At the r²SCAN-D4//ωB97X-D3(BJ) level, the gas-phase dissociative ionization e⁻ + AlH2(tBu) → AlH(tBu) + H⁺ + 2 e⁻ (remark: not checked against measurements) shows a thermochemical reaction threshold ΔE(0 K) of 16.99 eV.
At the r²SCAN ΔSCF on r²SCAN+rVV10 geometries level, an S atom (bonded to O and 2 Cl) of gaseous thionyl chloride (SOCl2) (isolated molecule) shows a S 2p3/2 binding energy (referenced to the vacuum level, calibrated to one measured line) of 174.39 eV, a S 2p3/2 XPS peak shift in binding energy, referenced to S with 2 bonded H neighbours in H2S vapour of 4.19 eV, an initial-state contribution to the sulfur 2p3/2 chemical shift from sulfur with 2 bonded hydrogen neighbours in H2S vapour of 4.90 eV and a final-state contribution to the S 2p3/2 core-level shift relative to S bonded to 2 H in gas-phase H2S of -0.71 eV.
According to scalar-relativistic r²SCAN, a single gas-phase pair of neutral Si and Mo atoms (interaction energy as a fraction of the bare internuclear repulsion, lowest state identified) (remark: not checked against measurements) has an interatomic screening function at 1.1 Å separation of 0.00869, an interatomic screening function at 1.2 Å separation of 0.00601, an interatomic screening function at 1.3 Å separation of 0.00410, an interatomic screening function at 1.4 Å separation of 0.00268, an interatomic screening function at 1.5 Å separation of 0.00168 and an interatomic screening function at 1.6 Å separation of 0.000950.
At the optB88-vdW//rev-vdW-DF2 level, the reaction Si2Cl6* → 2 SiCl3* on Si-terminated TiSi(210) (axes b < c < a) (remark: the same calculation in rev-vdW-DF2 missed its lab check; DFT didn't follow the whole path) shows a reaction barrier measured from the adsorbed reactant of 0.39 eV and an E_a,app (from the gas-phase reactant) of -0.72 eV.
According to r²SCAN+rVV10, wurtzite GaN alloyed with In at 16.7% of the cation sites ((0001) thin film under -1% biaxial strain, one quasirandom Ga40In8N48 supercell) (remark: not checked against measurements) has a kt² of 1.6 %.
At the rev-vdW-DF2 level, SiH2SiH2 adsorbed on Si-terminated C49-TiSi2(021) (axes a < c < b) shows a minimum Si-Si bond length between adsorbate and surface of 2.31 Å, a shortest Si-Ti distance (adsorbate Si, surface Ti) of 2.86 Å, a shortest H-Ti distance (adsorbate H, surface Ti) of 1.99 Å, a longest Si–H bond in the adsorbed species of 1.57 Å and a Si–Si bond length in the adsorbate of 2.36 Å.
At the LAK on r²SCAN geometries level, a Zn atom (neighbours O at 1.93, 1.98 and 2.10 Å; nearest metal Ga at 2.84 Å; 1.86 Å from the defect) at an O vacancy (charge +1; the missing O was bonded to 2 Ga and 2 Zn; nearest metals Zn at 1.9 Å, Ga at 2.0 Å, Ga at 2.5 Å, Zn at 2.6 Å and Zn at 3.1 Å) in amorphous gallium zinc oxide with an atomic Ga:Zn ratio of 1:1 (remark: not checked against measurements; a learned potential made the glass; the isotropic part lacks core polarization; this form is never the stable one in HSE06) shows a zinc-67 isotropic hyperfine constant of 237 MHz, a ⁶⁷Zn hyperfine tensor eigenvalue closest to zero of 225 MHz, a principal ⁶⁷Zn HFCC (middle in magnitude) of 228 MHz and a largest-magnitude principal component of the zinc-67 hyperfine interaction of 258 MHz.
According to HSE06 ΔSCF on r²SCAN geometries, an In atom (neighbours O at 2.04, 2.06, 2.15, 2.20, 2.53 and 2.59 Å; nearest metal Zn at 2.98 Å) in amorphous InGaZnO4 of low density (5.53 g/cm³) (defect-free, quenched sample 4) (remark: not checked against measurements; a learned potential made the glass) has a XPS chemical shift ΔE_b of the In 3d level relative to its mean in the defect-free film of 0.11 eV.
According to r²SCAN + Kubo-Greenwood on PBEsol geometries, antisite mixing between the sublattices of Al4Ca (I4/mmm, No. 139) (chemical long-range order 0.75 on a scale from 0 for random to 1 for ordered, stationary atoms, mean over directions) (remark: not checked against measurements; the lattice partly rebuilt itself on relaxing; a cell changed shape, which a film might not allow) has a ρ_res of 116 μΩ cm.
At the LAK on r²SCAN geometries level, an O atom (bonded to 3 In and 1 Zn; 3.49 Å from the defect) at an O vacancy holding one H (charge -1; as H on metal; the missing O was bonded to 3 In and 1 Zn; nearest metals In at 1.9 Å, Zn at 2.3 Å, In at 2.3 Å, In at 2.5 Å and In at 3.7 Å) in amorphous mixed oxide of indium, gallium and zinc in the atomic proportions 5:1:3 (remark: such values missed their lab check; a learned potential made the glass; it may ionize in a larger cell; metals trap two of the electrons, and in HSE06 such forms are almost never as stable as charge +1) shows a ¹⁷O quadrupolar coupling constant C_Q of 1.92 MHz.
At the r²SCAN+rVV10 level, the reconstructed fluorinated rutile TiO2(110) surface with terminal and bridging F, after adsorption of 7.0 HF/nm² (1.15 nm² surface cell) (remark: a rebuilt layer, which a real surface needn't reach; sensitive to the slab's thickness) shows a mean net atomic charge (Bader) of added H with 1 O neighbors of 0.65 e and an average H–O distance for added H with 1 bonded O neighbours of 0.974 Å.
According to r²SCAN + T-matrix and Boltzmann transport, a carbon-for-oxygen substitution in rutile germania (charge state 0, 1×10²⁰ defects per cm³) (remark: this method missed its lab check; the change in the bonds probably reaches beyond the atoms calculated) has a phonon thermal conductivity normal to the c-axis at 300 K of 38.6 W/mK and a phonon thermal conductivity parallel to the c-axis at T = 300 K of 61.8 W/mK.
According to r²SCAN ΔSCF, an In atom (with a share of the trapped electrons; neighbours O at 2.12, 2.13, 2.17, 2.23 and 2.28 Å; nearest metal Zn at 2.82 Å; 2.1 Å from the defect) at an O vacancy (charge 0; the missing O was bonded to 3 In and 1 Zn; nearest metals Zn at 1.9 Å, In at 2.1 Å, In at 2.2 Å, In at 2.7 Å and Zn at 3.3 Å) in amorphous indium zinc oxide with an atomic In:Zn ratio of 1:1 (remark: not checked against measurements; a learned potential made the glass; the structure isn't a minimum in HSE06; it may ionize in a larger cell) has a XPS chemical shift ΔE_b of the In 3d level relative to its mean in the defect-free film of -0.26 eV.
According to r²SCAN, Ti at the Σ13 (431)[-111] symmetric tilt grain boundary in bcc Mo (substituting for Mo 3.5 Å from the boundary plane, one solute atom per 1.01 nm²) (remark: this method missed its lab check) has an E_seg vs. substitutional solute in bulk Mo (E_seg < 0: segregation favored) of 0.18 eV.
According to r²SCAN + defect scattering theory, a carbon-for-silicon substitution in Ti5Si3 (pentatitanium trisilicide) (P63/mcm, No. 193) (remark: not checked against measurements; only the initial slope, as a whole at.% may add far less) has a Δρ_0,avg/c in the dilute limit of 18.7 μΩ cm per at.%, a Δρ_0,a/c in the dilute limit of 22.1 μΩ cm per at.% and a c-axis residual resistivity per atomic percent in the dilute limit of 11.8 μΩ cm per at.%.
According to PBEsol ΔSCF on r²SCAN+rVV10 geometries, a Ru atom (in a molecule with no bond to the surface; bonded to 8 C) of intact adsorbed RuCpEt(CO)2 on amorphous SiO2 surface at a coverage of 4.1 OH per nm² (θ = 0.69 nm⁻²) (remark: not checked against measurements; one small patch, and a learned potential made the glass; the surface is metastable, as it has a lower form; less sure for a transition metal in a compound) has a core-level Ru 3d5/2 binding-energy shift (relative to Ru bonded to 8 C in gaseous RuCpEt(CO)2) of -0.45 eV.
According to GGA-PBEsol, diffusion of interstitial tin in zinc-blende gallium(III) arsenide (F-43m, No. 216) (path: the lowest for long-range travel, charge +2) (remark: a rival form or path lies close; the same calculation in r2SCAN missed its lab check) has a ΔP_min, lowest principal value of the transition-state elastic dipole tensor less the orientational average of the ground-state one (P > 0 for expansion) of -3.1 eV, a middle eigenvalue of ΔP = P_saddle − ⟨P_ground state⟩, with ⟨ ⟩ the average over orientations (positive for lattice expansion) of -1.5 eV and a largest principal value of the saddle-point elastic dipole tensor relative to the orientationally averaged ground-state dipole tensor (positive for lattice expansion) of 2.1 eV.
According to PW6B95-D3(BJ)//ωB97X-D3(BJ), the gas-phase TiF4 + Si2H6 ligand-exchange product complex before dissociation into TiHF3 and SiH3SiH2F (in the singlet electronic state) (remark: not checked against measurements) has an enthalpy relative to the separated reactants at 298 K of 53.2 kJ/mol.
At the PBEsol + non-self-consistent spin-orbit coupling on rescaled r²SCAN geometries level, a free-standing (100) slab, 1.16 nm thick, of Ir (iridium) (Fm-3m, No. 225) (slab of 6 atomic layers, ordered N adlayer (6.7 atoms/nm²) on the top surface) shows a density of states at the Fermi energy per conductor atom of 1.17 states/(eV atom).
At the r²SCAN on PBEsol geometries level, nitrogen atoms randomly occupying carbon lattice sites in TaC (tantalum monocarbide) (Fm-3m, No. 225) (2.9 defects per 100 lattice sites, i.e. 6% of the C sublattice) shows an approximate percentage of the projected density of states at E_F on Ta atoms of 85 %, an approximate percentage of the projected density of states at E_F on C atoms of 14 % and an approximate percentage of the projected density of states at E_F on N atoms of 1 %.
According to ωB97M-V//ωB97X-D3(BJ), the gas-phase dissociation InCl2(Me-amd)⁺ → InCl(Me-amd) + Cl⁺ (Me-amd: N,N'-dimethylacetamidinato) (remark: not checked against measurements) has a D(0 K) of 8.97 eV.
According to HSE06 on r²SCAN geometries, an In atom (bonded to 6 O; 3.64 Å from the defect) at interstitial H (charge +1; as a hydroxyl; nearest metals Zn at 2.4 Å, Zn at 2.6 Å, In at 2.7 Å, In at 2.9 Å and Zn at 3.0 Å) in amorphous mixed oxide of indium, gallium and zinc in the atomic proportions 5:1:6 (remark: such values missed their lab check, which had only other elements; a learned potential made the glass) has a ¹¹⁵In quadrupolar coupling constant C_Q of 141 MHz.
At the PBE0-D3(BJ) on r²SCAN+rVV10 geometries level, the reaction Si-O + NH3 → Si-NH2 + H-O of one molecule with one Si-O bond in fluorosilicate glass (SiOF) with 7% F (modelled as Si36F8O68) (at one 1.62 Å bond picked as typical, with the attacked Si bonded to 4 O, and the leaving O to 2 Si at an angle of 142° to the bond) (remark: the same calculation in r2SCAN+rVV10 missed its lab check on reaction energies; the glass is a bond-switching model) shows an energy of the product minus that of the free molecule plus the empty glass of 0.88 eV.
At the r²SCAN-D4//ωB97X-D3(BJ) level, the gas-phase dissociation Ge(OH)3 → Ge(OH)2 + OH (remark: not checked against measurements) shows a bond dissociation energy at 0 K of 2.17 eV.
According to ωB97M-V/C-PCM//B3LYP-D4, the aqueous cleavage of the Ti-N bond of Ti(OH)3-NHTi(OH)3 (a cluster model of the oxidised surface of a nitride of Ti) by HO2⁻ (keeping its O-O bond) (3 extra explicit H2O, [etchant] = 1 M, incoming ligand coordinates to the metal first) (remark: this method missed its lab check; the change with temperature is unreliable; a lower path may exist; the metal has fewer neighbors than in many solids, so may react far more easily than its film; the metal may hold too few waters; ωB97M-V's barriers on metals are below measured ones; forms with a further bridge, which can be much lower, were left out) has a log₁₀(k_TST/s⁻¹) per bond (80 °C, [etchant] = 1 M) of 8.0.
According to HSE, a nitrogen-for-oxygen substitution in monoclinic hafnia (P21/c, No. 14) (charge +2, spin 1/2, on the O site with 3 Hf at a mean 2.08 Å, about C1 symmetry, nucleus: Hf with 6 O at 2.03 to 2.28 Å and 1 N at 2.14 Å, 2.14 Å from the atom with the most spin) (remark: the isotropic part lacks core polarization) has a ¹⁷⁷Hf isotropic hyperfine parameter a_iso of -10.0 MHz and a ¹⁷⁷Hf dipolar HFC A_dip (A∥ = A_iso + 2A_dip) of 0.90 MHz.
According to r²SCAN, an O vacancy near the SiO2/Si(001) interface (model 3) (at a depth of 2.7 Å in amorphous SiO2 from interface 1, 2-fold coordinated by Si) (remark: one site in one model; not converged with the cell's size; the same calculation in HSE06 missed its lab check) has a disproportionation energy U_eff for 2 D^q → D^(q+1) + D^(q−1), q = +1 of -3.40 eV.
According to ωB97X-D3(BJ), the gas-phase reaction HF + Si(OH)3(Si(OH)3) → SiH(OH)3 + SiF(OH)3 (second reactant: a molecular model of an oxygen vacancy, which is an Si-Si bond; surface modeled: silica) has an entropy change from separated reactants to the transition state on the singlet potential energy surface at 298 K and 1 bar of -154.3 J/(mol K) and a ΔZPVE from the separated reactants to the singlet TS of 1.8 kJ/mol.
According to PBEsol on rescaled r²SCAN geometries, cleavage along a (111) plane doped with As at Rh sites in Rh (rhodium metal) (Fm-3m, No. 225) (1 As per 4 primitive in-plane unit cells (planar density 4.0 × 10¹⁴ cm⁻²), electrically neutral cell, fracture plane between layers initially 2.19 Å apart) (remark: the same calculation in r2SCAN missed its lab check) has a change in relaxed work of separation per As atom (bulk-to-surface segregation energy, negative if embrittling) of -1.33 eV and a relative change in relaxed work of separation with respect to the pure crystal of -17.5 %.
According to rev-vdW-DF2, single Cs atom on suspended single-layer 1H-TaS2 with one V_S in the top face (remark: the same calculation in r2SCAN+rVV10 missed its lab check) has a transition-state energy for penetration relative to the free atom of 5.00 eV, a relative energy of the pass-through transition state (zero: Cs atom in its bulk) of 5.72 eV and a transition-state energy of through-layer migration, adatom on the pristine layer as reference of 8.61 eV.
At the PBEsol on r²SCAN geometries level, a manganese-for-nitrogen substitution in HfN (hafnium mononitride) (Fm-3m, No. 225) (rich limits from the elemental reference phases or the onset of spontaneous vacancy formation, neglecting secondary compound phases) (remark: not checked against measurements) shows an E_sol(Mn), Hf-rich, μ_Mn = E_bulk(Mn) of 4.20 eV and an E_sol(Mn), N-rich, μ_Mn = E_bulk(Mn) of 6.10 eV.
At the HSE level, amorphous In-W-Zn oxide (In:W:Zn = 3:1:2) (remark: a learned potential made the glass; not checked against measurements) shows a share of the highest filled state on In of 2 %, a share of the highest filled state on W of 0 %, a share of the highest filled state on Zn of 10 % and a share of the highest filled state on O of 87 %.